According to HISS, Nb on Ga's site in zinc-blende GaAs (F-43m) (net spin 1 μB at charge +1 and 2 μB at charge 0) (remark: such values missed their lab check) has an emission FWHM at 0 K for electron capture in charge state +1 of 0.13 eV.
According to HSE06, a divacancy (V2) (V_C–V_C) in diamond (C) (overall spin moment 1 μB when the defect charge is +1, 2 μB when it is 0) (remark: the spin is unsure; such values missed their lab check) has an emission FWHM at 0 K for electron capture in charge state +1 of 0.23 eV and a spectral width of the emission at T = 0 K (h⁺ capture, initial q = 0) of 0.20 eV.
According to HISS, Pd on the In site in zinc-blende InP (overall spin moment 3 μB when the defect charge is 0, 2 μB when it is -1) (remark: the spin is unsure; such values missed their lab check) has an emission FWHM at 0 K for electron capture in charge state 0 of 0.14 eV and a spectral width of the emission at T = 0 K (h⁺ capture, initial q = -1) of 0.13 eV.
At the DD-r2SCAN level, Sn on La's site in hexagonal La2O3 (P-3m1) (net spin 1 μB at charge 0 and 0 μB at charge -1) (remark: one charge is never the lowest (negative U); the host also self-traps holes; such values missed their lab check) shows a spectral width of the emission at T = 0 K (h⁺ capture, initial q = -1) of 0.51 eV.
According to HISS, Cr on the Ti site in anatase O₂Ti (I4₁/amd, No. 141) (overall spin moment 1 μB when the defect charge is +1, 2 μB when it is 0) (remark: such values missed their lab check) has an emission FWHM at 0 K for electron capture in charge state +1 of 0.61 eV.
According to HISS, Sb on Y's site in cubic Y2O3 (Ia-3) (on the Y site with 6 O neighbours at a mean 2.28 Å, net spin 1 μB at charge -3 and 0 μB at charge -4) (remark: it has rearranged away from the named sites; one charge is never the lowest (negative U); the same atoms are lower as another defect; the host also self-traps holes; such values missed their lab check) has a spectral width of the emission at T = 0 K (h⁺ capture, initial q = -4) of 0.47 eV.
According to HISS, Ag on the Si site in zinc-blende GeSi (atomically ordered alloy, net magnetization 2 μB/cell (q = -1), 1 μB/cell (q = -2)) (remark: the spin is unsure; such values missed their lab check) has an emission FWHM at 0 K for electron capture in charge state -1 of 0.10 eV and a spectral width of the emission at T = 0 K (h⁺ capture, initial q = -2) of 0.10 eV.
At the r2SCAN level, an As–vacancy defect pair (As_Si–V_Si) in 4H-CSi (P6₃mc, No. 186) (one Si(h) and one Si(k) site, total magnetic moment 2 μB in charge state +1 and 3 μB in charge state 0, metastable configuration for charge +1) (remark: the same atoms are lower as another defect; may be a broken-symmetry spin state; the spin is unsure; such values missed their lab check) shows an emission FWHM at 0 K for electron capture in charge state +1 of 0.31 eV.
According to HSE06, H at an interstitial site in c-BN (N↑ − N↓ equivalent to 1 μB at q = 0 and 0 μB at q = -1, higher-lying local minimum at q = -1) (remark: such values missed their lab check) has a spectral width of the emission at T = 0 K (h⁺ capture, initial q = -1) of 0.80 eV.
At the HSE06 level, the Zr self-interstitial in monoclinic O₂Zr (P2₁/c, No. 14) (overall spin moment 0 μB when the defect charge is +2, 1 μB when it is +1) (remark: a lower electronic state was found; the host also self-traps holes; such values missed their lab check) shows a spectral width of the emission at T = 0 K (h⁺ capture, initial q = +1) of 0.47 eV.
At the HISS level, a Si-on-Hf antisite defect in HfO₄Si (I4₁/amd, No. 141) (overall spin moment 1 μB when the defect charge is -1, 0 μB when it is -2) (remark: such values missed their lab check) shows a spectral width of the emission at T = 0 K (h⁺ capture, initial q = -2) of 0.71 eV.
According to DD-r2SCAN, an In–H defect pair (In_Ga–Hᵢ) in hexagonal GaN (N↑ − N↓ equivalent to 1 μB at q = 0 and 0 μB at q = -1, higher-lying local minimum at q = 0) (remark: one charge is never the lowest (negative U); the pair isn't bound at some charges; such values missed their lab check) has a spectral width of the emission at T = 0 K (h⁺ capture, initial q = -1) of 0.42 eV.
At the HISS level, Ta at an interstitial site in beta-N₄Si₃ (P6₃/m, No. 176) (overall spin moment 3 μB when the defect charge is +2, 2 μB when it is +1) (remark: such values missed their lab check) shows an emission FWHM at 0 K for electron capture in charge state +2 of 0.52 eV and a spectral width of the emission at T = 0 K (h⁺ capture, initial q = +1) of 0.57 eV.
At the DD-r2SCAN level, Ta on the Al site in α-Al₂O₃ (R3̄c, No. 167) (N↑ − N↓ equivalent to 1 μB at q = -3 and 0 μB at q = -4, higher-lying local minimum at q = -4) (remark: one charge is never the lowest (negative U); such values missed their lab check) shows a spectral width of the emission at T = 0 K (h⁺ capture, initial q = -4) of 0.67 eV.
According to HISS, a Hf–vacancy defect pair (Hf_In–V_Ga) in GaInO₄Zn (P2/m, No. 10) (cations ordered, In site, first shell of 6 O with mean distance 2.19 Å, m_tot = 1 μB at q = -1 and 0 μB at q = -2) (remark: such values missed their lab check) has a spectral width of the emission at T = 0 K (h⁺ capture, initial q = -2) of 0.48 eV.
According to DD-r2SCAN, F on the O site in bromellite (BeO) (overall spin moment 1 μB when the defect charge is 0, 0 μB when it is -1) (remark: one charge is never the lowest (negative U); such values missed their lab check) has a spectral width of the emission at T = 0 K (h⁺ capture, initial q = -1) of 0.90 eV.
According to HSE06, Mo on the Ga site in monoclinic Ga₂O₃ (6-fold O-coordinated Ga site, mean distance 2.00 Å, total magnetic moment 1 μB for q = +2 and 2 μB for q = +1) (remark: the host also self-traps holes; such values missed their lab check) has a spectral width of the emission at T = 0 K (h⁺ capture, initial q = +1) of 0.53 eV.
At the DD-r2SCAN level, a Ge–N defect pair (Ge_Si–Nᵢ) in diamond cubic Si (Fd3̄m, No. 227) (N↑ − N↓ equivalent to 1 μB at q = 0 and 0 μB at q = -1, higher-lying local minimum at q = -1) (remark: such values missed their lab check) shows a spectral width of the emission at T = 0 K (h⁺ capture, initial q = -1) of 0.15 eV.
According to HISS, Mo on In's site next to interstitial H in bixbyite In2O3 (Ia-3) (on the In site with 6 O neighbours at a mean 2.19 Å, net spin 1 μB at charge +3 and 2 μB at charge +2) (remark: the pair isn't bound at some charges; the host also self-traps holes; such values missed their lab check) has a spectral width of the emission at T = 0 K (h⁺ capture, initial q = +2) of 0.51 eV.
According to DD-r2SCAN, Pd on the Sn site in rutile O₂Sn (overall spin moment 1 μB when the defect charge is +1, 0 μB when it is 0) (remark: such values missed their lab check) has an emission FWHM at 0 K for electron capture in charge state +1 of 0.50 eV.
According to HISS, Sb on the N site in w-AlN (overall spin moment 1 μB when the defect charge is +1, 0 μB when it is 0) (remark: such values missed their lab check) has an emission FWHM at 0 K for electron capture in charge state +1 of 0.54 eV.
At the HISS level, Cr on the Ti site in tetragonal O₃SrTi (I4/mcm, No. 140) (overall spin moment 0 μB when the defect charge is +2, 1 μB when it is +1) (remark: the same atoms are lower as another defect; depends on the cell's size; may include a distortion of the host itself; such values missed their lab check) shows an emission FWHM at 0 K for electron capture in charge state +2 of 0.58 eV.
At the r2SCAN level, Cr on Si's site in Si2N2O (Cmc21) (net spin 3 μB at charge -3 and 4 μB at charge -4) (remark: one charge is never the lowest (negative U); the same atoms are lower as another defect; the spin is unsure; an unsure charge correction; one charge would lose its carrier to a band; such values missed their lab check) shows a spectral width of the emission at T = 0 K (h⁺ capture, initial q = -4) of 0.54 eV.
According to HSE06, a N–Ta defect pair (N_O–Ta_Hf) in monoclinic HfO₂ (4-fold Hf-coordinated O site, mean distance 2.20 Å, total magnetic moment 1 μB for q = -1 and 2 μB for q = -2) (remark: the pair isn't bound at some charges; the host also self-traps holes; such values missed their lab check) has a spectral width of the emission at T = 0 K (h⁺ capture, initial q = -2) of 0.51 eV.
At the HISS level, O on the F site in cubic CaF₂ (overall spin moment 1 μB when the defect charge is +2, 0 μB when it is +1) (remark: such values missed their lab check) shows an emission FWHM at 0 K for electron capture in charge state +2 of 0.71 eV.
At the HSE06 level, a Zr–H defect pair (Zr_Si–Hᵢ) in low quartz (O₂Si) (overall spin moment 0 μB when the defect charge is +1, 1 μB when it is 0) (remark: one charge is never the lowest (negative U); such values missed their lab check) shows an emission FWHM at 0 K for electron capture in charge state +1 of 0.58 eV and a spectral width of the emission at T = 0 K (h⁺ capture, initial q = 0) of 0.60 eV.
According to HISS, interstitial H in Cu2O (Pn-3m) (net spin 1 μB at charge 0 and 0 μB at charge -1, in a metastable form at charge -1) (remark: such values missed their lab check) has an emission FWHM at 0 K for electron capture in charge state 0 of 0.17 eV and a spectral width of the emission at T = 0 K (h⁺ capture, initial q = -1) of 0.19 eV.